DFT results

| Compound | System | Functional | Remark | Initial-state O 1s core-level binding energy shift relative to the O average in the defect-free film [eV] | ΔEB(O 1s, initial state) with respect to the same site in the defect-free cell [eV] |
|---|---|---|---|---|---|
| amorphous ternary oxide containing indium and zinc in a mole ratio of 2 to 1 | O atom (bonded to 2 In and 1 Zn; 2.88 Å from the defect) at interstitial H (charge -1; as a hydroxyl; nearest metals In at 2.4 Å, In at 2.6 Å, Zn at 2.7 Å, Zn at 2.7 Å and In at 2.8 Å) | r2SCAN meta-GGA | not checked against measurements; a learned potential made the glass; it may ionize in a larger cell; metals trap two of the electrons, and in HSE06 such forms are almost never as stable as charge +1; without the cell's charged background, about 0.2 eV higher per unit of positive charge; with the core hole its sign may differ | 0.07 | 0.23 |
| amorphous ternary oxide containing gallium and zinc in a mole ratio of 1 to 1 | O atom (bonded to 1 Ga and 2 Zn; 2.13 Å from the defect) at an O vacancy holding two H (charge +2; as one H on metal and a hydroxyl; the missing O was bonded to 2 Ga and 1 Zn; nearest metals Ga at 1.5 Å, Zn at 2.4 Å, Ga at 2.5 Å, Zn at 3.1 Å and Zn at 3.3 Å) | r2SCAN meta-GGA | not checked against measurements; a learned potential made the glass; without the cell's charged background, about 0.2 eV higher per unit of positive charge; with the core hole its sign may differ | 0.07 | 0.62 |
| amorphous indium gallium zinc oxide with an atomic ratio of In:Ga:Zn = 2:1:2 | O atom (bonded to 3 Zn; 3.73 Å from the defect) at interstitial H (charge -1; as a hydroxyl; nearest metals Zn at 2.6 Å, In at 2.6 Å, In at 2.9 Å, In at 2.9 Å and In at 3.0 Å) | r2SCAN meta-GGA | not checked against measurements; a learned potential made the glass; it may ionize in a larger cell; metals trap two of the electrons, and in HSE06 such forms are almost never as stable as charge +1; without the cell's charged background, about 0.2 eV higher per unit of positive charge; with the core hole its sign may differ | -0.45 | -0.07 |
| amorphous ternary oxide containing gallium and zinc in a mole ratio of 1 to 2 | O atom (bonded to 1 Ga and 3 Zn; 3.73 Å from the defect) at an O vacancy (charge +2; the missing O was bonded to 1 Ga and 3 Zn; nearest metals Ga at 1.8 Å, Zn at 2.2 Å, Zn at 2.3 Å, Zn at 2.3 Å and Zn at 3.1 Å) | r2SCAN meta-GGA | not checked against measurements; a learned potential made the glass; without the cell's charged background, about 0.2 eV higher per unit of positive charge; with the core hole its sign may differ | 0.82 | 1.06 |